Calculated properties

When a (10-10) slab of LiSbF6 (space group R-3) (4.5 Å film) is calculated with MGGAC, the ionization potential (IP) is 7.99 eV.

When Ti6CuNi (space group P4/mmm) is calculated with r²SCAN+rVV10, the electronic density of states near the Fermi level (within about 0.4 eV) is 1.084 states/eV per atom and the enthalpy of mixing ΔH_mix from the P4/mmm end members Ti3Cu and Ti3Ni is 11.59 meV per atom.

We ran PBEsol on a neutral missing Mn atom (v_{Mn}) (next to 6 Mn and 8 Nb) in Nb4Mn5Al (space group P4/mmm) (40-atom cell, from the pure elements) and found that its defect formation enthalpy ΔHf is 1.86 eV.

We ran r²SCAN+SOC on Ge substituting for As (site 2 of 2) in In7P2As2Sb3 (space group Cm) (1 in 6) (remark: doubtful: it includes the strain energy of another functional's geometry) and found that its energy of substitution is 1.26 eV.

When Cd3HgSe3Te (space group P3m1) is calculated with r2SCAN, the unit-cell edge length a is 4.421 Å and the c lattice constant is 14.42 Å.

When a (100) slab of KGdPdO3 (space group C2/m) (12.5 Å film) is calculated with r2SCAN, the ionization potential (IP) is 3.37 eV.

When Au5Ga2Ge2 (space group C2/m) is calculated with r²SCAN+SOC (remark: doubtful: it includes the strain energy of another functional's geometry), the heat of formation is -0.03 eV per atom.

When Mg4Zr5 (space group I4/mmm) is calculated with PBEsol, the electronic density of states near the Fermi level (within about 0.2 eV) is 1.030 states/eV per atom, the Hill shear modulus is 32.16 GPa, the VRH Young's modulus is 83.57 GPa, the single-crystal elastic constant C11 is 138.5 GPa, the single-crystal elastic constant C12 is 20.48 GPa and the single-crystal elastic constant C13 is 53.87 GPa.

We ran HSE06 on Na2ZnSnS4 (space group I-42m) and found that its calculated band gap Eg is 2.60 eV. In the lab, Na2ZnSnS4 (tetragonal, I-4) shows a band gap of 3.1 eV.

We ran r²SCAN+D3(BJ)-ATM on a neutral missing Ge atom (v_{Ge}) (site 3 of 3) in Y2Pt3PdGe4 (space group P-4m2) (30-atom cell) and found that its electronic density of states near the Fermi level (within about 0.4 eV) is 0.452 states/eV per atom.

We ran PET-OMAD-S (machine-learned potential) on a substitutional Hf impurity at the Sc site (Hf_{Sc}) (8-fold site) in YSc4Ir5 (space group P4/mmm) (1 in 16) and found that its energy of substitution is -0.10 eV.

We ran r²SCAN+SOC on a (10-10) slab of Y3PdAl5 (space group P-62m) (6.0 Å film) and found that its workfunction is 3.21 eV.

When neutral Mo on the Te site (Mo_{Te}) (site 1 of 4) in TiMo3Te8 (space group Cm) (24-atom cell) is calculated with r²SCAN+rVV10, the average outward displacement of the defect's nearest neighbors is -0.137 Å and the maximum displacement of a host atom from its unrelaxed position is 0.291 Å.

When a (110) slab of Y3PdZn2 (space group P4/mmm) (7.5 Å film) is calculated with r²SCAN+SOC, the surface energy σ is 1.19 J m⁻².

When a substitutional As impurity at the C site (As_{C}) in CN (space group Pnnm) (1 in 16) is calculated with LAK, the calculated maximum bandgap in the neighbourhood of the Fermi energy is 1.382 eV and the calculated E_LUMO − E_HOMO is 1.303 eV.

When BaCuO4 (space group P-1) is calculated with PBEsol (remark: doubtful), the harmonic average of the effective mass of holes over crystal directions is 2.707 m0.

We ran PBEsol on a (11-20) slab of TiMo2 (space group P-3m1) (8.8 Å film) and found that its surface energy σ is 2.70 J m⁻².

We ran PBEsol on a (100) slab of avogadrite (KBF4) (13.0 Å film) and found that its ionization potential (IP) is 8.02 eV.

When Ti2FeIr2PdZnGa (space group I212121) is calculated with vdW-DF-cx, the calculated band gap Eg is 0.00 eV.

When Cu8LiZn5 (space group C2/m) is calculated with HSE06, the calculated band gap Eg is 0.00 eV.

When RhIn4 (space group P4/mmm) is calculated with PBEsol (remark: without LO-TO splitting), the highest optical phonon frequency at Γ is 187 cm^-1.

When a substitutional Ca impurity at the Ag site (Ca_{Ag}) in L12 Pt3Ag (space group Pm-3m) (1 in 8) is calculated with PBEsol, the electronic density of states near the Fermi level (within about 0.4 eV) is 0.862 states/eV per atom.

When V3CrSe8 (space group R-3m) is calculated with HSE06 (remark: doubtful: it includes the strain energy of another functional's geometry), the heat of formation is -0.80 eV per atom.

When Hf3Co2Ga4 (space group P-6) is calculated with SevenNet-0 (machine-learned potential) (remark: doubtful: it relaxed to a cell whose proportions differ from the given one's by over 8%), the Hill shear modulus is 19.02 GPa, the VRH Young's modulus is 54.21 GPa, the single-crystal elastic constant C11 is 158.3 GPa, the single-crystal elastic constant C12 is 112.3 GPa, the single-crystal elastic constant C13 is 117.0 GPa and the single-crystal elastic constant C33 is 116.4 GPa.